nickel disilicide (Fm-3m), mode I cleavage on (111), fluorite structure, cleaved between atomic layers 1.55 Å apart, both surfaces Si-terminated by r²SCAN → cleavage stress σ at an opening of 1.05 Å (unrelaxed) 9.60 GPa, cleavage stress σ at an opening of 1.4 Å (unrelaxed) 4.74 GPa, cleavage stress σ at an opening of 1.9 Å (unrelaxed) 2.48 GPa, cleavage stress σ at an opening of 2.6 Å (unrelaxed) 1.00 GPa, cleavage stress σ at an opening of 3.6 Å (unrelaxed) 0.42 GPa
indium monophosphide (F-43m), (110) cleavage through a layer of interstitial H, H sheet density 4.05 nm⁻² (1 per primitive in-plane cell), no net charge, cleaved between atomic layers 2.09 Å apart, mixed In/P termination on each side by r²SCAN → cleavage stress σ at an opening of 0.25 Å (unrelaxed) 8.93 GPa, cleavage stress σ at an opening of 0.45 Å (unrelaxed) 11.3 GPa, cleavage stress σ at an opening of 0.55 Å (unrelaxed) 11.5 GPa, cleavage stress σ at an opening of 0.65 Å (unrelaxed) 11.3 GPa, cleavage stress σ at an opening of 0.9 Å (unrelaxed) 9.83 GPa, cleavage stress σ at an opening of 1.4 Å (unrelaxed) 5.75 GPa
magnesium aluminium oxide (Fd-3m), mode I cleavage on (311), spinel structure, a cut that shares one atomic plane's atoms between the two sides, with O outermost on both sides by r²SCAN (remark: this cut was chosen for its relaxed work, and a flat one may break fewer bonds) → cleavage stress σ at an opening of 1.05 Å (unrelaxed) 28.7 GPa, cleavage stress σ at an opening of 1.4 Å (unrelaxed) 20.2 GPa, cleavage stress σ at an opening of 1.9 Å (unrelaxed) 11.3 GPa, cleavage stress σ at an opening of 2.6 Å (unrelaxed) 4.77 GPa, cleavage stress σ at an opening of 3.6 Å (unrelaxed) 1.00 GPa
Co (P63/mmc), cleavage through a sheet of Ni on Co sites in the (0001) plane, 4.78 Ni per nm² or 1 per 4 primitive cells of the plane, neutral cell, cut between atomic planes 1.98 Å apart by PBEsol → cleavage stress σ at an opening of 2.2 Å (unrelaxed) 5.95 GPa
Ga2O3 (C2/m), cleavage on the (001) plane, β-gallia-type structure, axes b < c < a, β = 104°, cut between atomic planes 0.71 Å apart, with O outermost on both sides by r²SCAN → cleavage stress σ at an opening of 1.05 Å (unrelaxed) 25.0 GPa, cleavage stress σ at an opening of 1.4 Å (unrelaxed) 16.9 GPa, cleavage stress σ at an opening of 1.9 Å (unrelaxed) 8.87 GPa, cleavage stress σ at an opening of 2.6 Å (unrelaxed) 3.53 GPa, cleavage stress σ at an opening of 3.6 Å (unrelaxed) 0.69 GPa
iron monoaluminide (Pm-3m), mode I cleavage on (110), cleaved between atomic layers 2.01 Å apart, each surface terminated by both Fe and Al by r²SCAN (remark: a lower, probably false magnetic state was set aside) → cleavage stress σ at an opening of 1.4 Å (unrelaxed) 18.2 GPa, cleavage stress σ at an opening of 1.9 Å (unrelaxed) 9.12 GPa, cleavage stress σ at an opening of 2.6 Å (unrelaxed) 3.18 GPa, cleavage stress σ at an opening of 3.6 Å (unrelaxed) 0.65 GPa
Cu (Fm-3m), cleavage on the (110) plane, cut between atomic planes 1.26 Å apart by r²SCAN → cleavage stress σ at an opening of 0.15 Å (unrelaxed) 12.6 GPa, cleavage stress σ at an opening of 0.3 Å (unrelaxed) 19.2 GPa, cleavage stress σ at an opening of 0.45 Å (unrelaxed) 22.1 GPa, cleavage stress σ at an opening of 0.56 Å (unrelaxed) 22.5 GPa, cleavage stress σ at an opening of 0.6 Å (unrelaxed) 22.5 GPa, cleavage stress σ at an opening of 0.8 Å (unrelaxed) 21.5 GPa
zinc monoxide (P63mc), mode I cleavage on (10-10), wurtzite-type, cleavage plane between layers spaced 1.87 Å apart, exposing zinc and oxygen on each face by r²SCAN → cleavage stress σ at an opening of 1.4 Å (unrelaxed) 8.62 GPa, cleavage stress σ at an opening of 1.9 Å (unrelaxed) 4.08 GPa, cleavage stress σ at an opening of 2.6 Å (unrelaxed) 1.49 GPa, cleavage stress σ at an opening of 3.6 Å (unrelaxed) 0.40 GPa
hafnium(III) nitride (Fm-3m), mode I cleavage on (100), cleaved between atomic layers 2.26 Å apart, each surface terminated by both Hf and N by r²SCAN → cleavage stress σ at an opening of 1.4 Å (unrelaxed) 6.22 GPa, cleavage stress σ at an opening of 1.9 Å (unrelaxed) 3.18 GPa, cleavage stress σ at an opening of 2.6 Å (unrelaxed) 2.37 GPa, cleavage stress σ at an opening of 3.6 Å (unrelaxed) 1.72 GPa
nickel monoaluminide (Pm-3m), mode I cleavage on (111), complementary Ni- and Al-terminated surfaces, initial interplanar distance 0.83 Å at the cleavage plane by r²SCAN → cleavage stress σ at an opening of 1.4 Å (unrelaxed) 18.2 GPa, cleavage stress σ at an opening of 1.9 Å (unrelaxed) 11.0 GPa, cleavage stress σ at an opening of 2.6 Å (unrelaxed) 4.66 GPa, cleavage stress σ at an opening of 3.6 Å (unrelaxed) 1.23 GPa
elemental ruthenium (P63/mmc), (0001) cleavage through a layer of interstitial B, 1 B per 4 primitive in-plane unit cells (planar density 3.95 × 10¹⁴ cm⁻²), electrically neutral cell, fracture plane between layers initially 2.13 Å apart by r²SCAN → cleavage stress σ at an opening of 0.25 Å (unrelaxed) 29.1 GPa, cleavage stress σ at an opening of 0.45 Å (unrelaxed) 36.9 GPa, cleavage stress σ at an opening of 0.59 Å (unrelaxed) 38.1 GPa, cleavage stress σ at an opening of 0.65 Å (unrelaxed) 37.9 GPa, cleavage stress σ at an opening of 0.9 Å (unrelaxed) 34.0 GPa, cleavage stress σ at an opening of 1.4 Å (unrelaxed) 21.1 GPa
aluminium (Fm-3m), (111) cleavage through a layer of interstitial N, 1 N per 4 primitive in-plane unit cells (planar density 3.63 × 10¹⁴ cm⁻²), electrically neutral cell, fracture plane between layers initially 2.30 Å apart by r²SCAN → cleavage stress σ at an opening of 2.2 Å (unrelaxed) 1.76 GPa
hafnium(IV) oxide (P21/c), mode I cleavage on (001), baddeleyite-type, setting with a < b < c and β = 100°, cut at an interlayer spacing of 0.21 Å, O termination on both faces by r²SCAN → cleavage stress σ at an opening of 0.15 Å (unrelaxed) 23.0 GPa, cleavage stress σ at an opening of 0.3 Å (unrelaxed) 34.3 GPa, cleavage stress σ at an opening of 0.45 Å (unrelaxed) 38.1 GPa, cleavage stress σ at an opening of 0.49 Å (unrelaxed) 38.2 GPa, cleavage stress σ at an opening of 0.6 Å (unrelaxed) 37.3 GPa, cleavage stress σ at an opening of 0.8 Å (unrelaxed) 32.7 GPa
cobalt disilicide (Fm-3m), mode I cleavage on (100), fluorite structure, cleaved between atomic planes 1.33 Å apart, one face Co-terminated and the other Si-terminated by r²SCAN (remark: r2SCAN probably overstates the clean faces' magnetism) → cleavage stress σ at an opening of 0.15 Å (unrelaxed) 16.6 GPa, cleavage stress σ at an opening of 0.3 Å (unrelaxed) 25.7 GPa, cleavage stress σ at an opening of 0.45 Å (unrelaxed) 30.0 GPa, cleavage stress σ at an opening of 0.6 Å (unrelaxed) 30.9 GPa, cleavage stress σ at an opening of 0.8 Å (unrelaxed) 29.6 GPa, cleavage stress σ at an opening of 1.05 Å (unrelaxed) 26.5 GPa
common salt (Fm-3m), mode I cleavage on (111), complementary Na- and Cl-terminated surfaces, initial interplanar distance 1.62 Å at the cleavage plane by r²SCAN → cleavage stress σ at an opening of 0.15 Å (unrelaxed) 3.14 GPa, cleavage stress σ at an opening of 0.3 Å (unrelaxed) 5.85 GPa, cleavage stress σ at an opening of 0.45 Å (unrelaxed) 7.84 GPa, cleavage stress σ at an opening of 0.6 Å (unrelaxed) 9.42 GPa, cleavage stress σ at an opening of 0.8 Å (unrelaxed) 10.9 GPa, cleavage stress σ at an opening of 1.05 Å (unrelaxed) 11.7 GPa
cobalt monoaluminide (Pm-3m), mode I cleavage on (111), complementary Al- and Co-terminated surfaces, initial interplanar distance 0.81 Å at the cleavage plane by r²SCAN (remark: r2SCAN probably overstates the clean faces' magnetism) → cleavage stress σ at an opening of 0.15 Å (unrelaxed) 21.1 GPa, cleavage stress σ at an opening of 0.3 Å (unrelaxed) 32.3 GPa, cleavage stress σ at an opening of 0.45 Å (unrelaxed) 33.9 GPa, cleavage stress σ at an opening of 0.6 Å (unrelaxed) 35.2 GPa, cleavage stress σ at an opening of 0.8 Å (unrelaxed) 33.2 GPa, cleavage stress σ at an opening of 1.05 Å (unrelaxed) 28.6 GPa
elemental rhodium (Fm-3m), cleavage fracture on a (111) plane decorated with Be_Rh substitutional defects, 1 Be per 4 primitive in-plane unit cells (planar density 4.0 × 10¹⁴ cm⁻²), electrically neutral cell, fracture plane between layers initially 2.19 Å apart by r²SCAN → cleavage stress σ at an opening of 0.25 Å (unrelaxed) 28.6 GPa, cleavage stress σ at an opening of 0.45 Å (unrelaxed) 34.3 GPa, cleavage stress σ at an opening of 0.65 Å (unrelaxed) 32.7 GPa, cleavage stress σ at an opening of 0.9 Å (unrelaxed) 27.0 GPa, cleavage stress σ at an opening of 1.4 Å (unrelaxed) 15.3 GPa, cleavage stress σ at an opening of 2.2 Å (unrelaxed) 5.07 GPa
In (I4/mmm), cleavage on the (100) plane, body-centred tetragonal structure, cut between atomic planes 1.61 Å apart by r²SCAN (remark: in r2SCAN the structure is unstable, or nearly so, even before it's strained) → cleavage stress σ at an opening of 1.05 Å (unrelaxed) 3.59 GPa, cleavage stress σ at an opening of 1.4 Å (unrelaxed) 3.04 GPa, cleavage stress σ at an opening of 1.9 Å (unrelaxed) 2.16 GPa, cleavage stress σ at an opening of 2.6 Å (unrelaxed) 1.19 GPa, cleavage stress σ at an opening of 3.6 Å (unrelaxed) 0.40 GPa
zirconium(IV) carbide (Fm-3m), mode I cleavage on (110), cleaved between atomic layers 1.67 Å apart, each surface terminated by both Zr and C by r²SCAN → cleavage stress σ at an opening of 1.4 Å (unrelaxed) 28.7 GPa, cleavage stress σ at an opening of 1.9 Å (unrelaxed) 17.2 GPa, cleavage stress σ at an opening of 2.6 Å (unrelaxed) 7.63 GPa, cleavage stress σ at an opening of 3.6 Å (unrelaxed) 2.29 GPa
elemental silicon (Fd-3m), (111) cleavage through a layer of interstitial Cu, 1 Cu per 4 primitive in-plane unit cells (planar density 1.95 × 10¹⁴ cm⁻²), electrically neutral cell, fracture plane between layers initially 2.36 Å apart by r²SCAN → cleavage stress σ at an opening of 0.25 Å (unrelaxed) 16.4 GPa, cleavage stress σ at an opening of 0.45 Å (unrelaxed) 19.9 GPa, cleavage stress σ at an opening of 0.52 Å (unrelaxed) 20.2 GPa, cleavage stress σ at an opening of 0.65 Å (unrelaxed) 19.7 GPa, cleavage stress σ at an opening of 0.9 Å (unrelaxed) 17.3 GPa, cleavage stress σ at an opening of 1.4 Å (unrelaxed) 12.0 GPa
zirconium(III) nitride (Fm-3m), mode I cleavage on (100), cleaved between atomic layers 2.29 Å apart, each surface terminated by both Zr and N by r²SCAN → cleavage stress σ at an opening of 0.15 Å (unrelaxed) 19.7 GPa, cleavage stress σ at an opening of 0.3 Å (unrelaxed) 27.8 GPa, cleavage stress σ at an opening of 0.45 Å (unrelaxed) 29.4 GPa, cleavage stress σ at an opening of 0.6 Å (unrelaxed) 27.7 GPa, cleavage stress σ at an opening of 0.8 Å (unrelaxed) 23.3 GPa, cleavage stress σ at an opening of 1.05 Å (unrelaxed) 17.0 GPa
molybdenum (Im-3m), mode I cleavage on (211), bulk interplanar distance at the cut d = 1.29 Å by r²SCAN → cleavage stress σ at an opening of 1.05 Å (unrelaxed) 34.0 GPa, cleavage stress σ at an opening of 1.4 Å (unrelaxed) 24.9 GPa, cleavage stress σ at an opening of 1.9 Å (unrelaxed) 15.5 GPa, cleavage stress σ at an opening of 2.6 Å (unrelaxed) 8.09 GPa, cleavage stress σ at an opening of 3.6 Å (unrelaxed) 2.91 GPa
aluminium nitride (P63mc), cleavage fracture on a (10-10) plane decorated with Sc_Al substitutional defects, wurtzite-type, 1 Sc per 4 planar primitive cells (1.62 at./nm²), electrically neutral cell, fracture through the 1.79 Å gap between atomic planes, Al and N in the outermost layer of each face by r²SCAN → cleavage stress σ at an opening of 0.25 Å (unrelaxed) 36.4 GPa, cleavage stress σ at an opening of 0.45 Å (unrelaxed) 42.5 GPa, cleavage stress σ at an opening of 0.65 Å (unrelaxed) 40.3 GPa, cleavage stress σ at an opening of 0.9 Å (unrelaxed) 33.4 GPa, cleavage stress σ at an opening of 1.4 Å (unrelaxed) 18.9 GPa, cleavage stress σ at an opening of 2.2 Å (unrelaxed) 6.18 GPa
tantalum trialuminide (I4/mmm), mode I cleavage on (100), D022 structure, cut between atomic planes 1.92 Å apart, with Ta and Al outermost on both sides by r²SCAN → cleavage stress σ at an opening of 1.05 Å (unrelaxed) 26.5 GPa, cleavage stress σ at an opening of 1.4 Å (unrelaxed) 16.7 GPa, cleavage stress σ at an opening of 1.9 Å (unrelaxed) 6.40 GPa, cleavage stress σ at an opening of 2.6 Å (unrelaxed) 2.17 GPa, cleavage stress σ at an opening of 3.6 Å (unrelaxed) 0.78 GPa